1. amorphous InGaZnO4 of low density (4.75 g/cm³), In atom (bonded to 5 O; to 6 O without the defect; 2.52 Å from the defect) at an O vacancy (charge +2; the missing O was bonded to 2 In and 1 Zn; nearest metals In at 2.5 Å, Zn at 2.6 Å, In at 2.7 Å, Ga at 3.3 Å and Ga at 3.6 Å): r2SCAN meta-GGA (remark: not checked against measurements; a learned potential made the glass; the structure isn't a minimum in HSE06; includes a lasting rearrangement of the glass; without the cell's charged background, about 0.2 eV higher per unit of positive charge; with the core hole its sign may differ) initial-state chemical shift of the In 1s binding energy from its mean in the defect-free film -0.13 eV, ΔE_B(In 1s, initial state) with respect to the same site in the defect-free cell 0.14 eV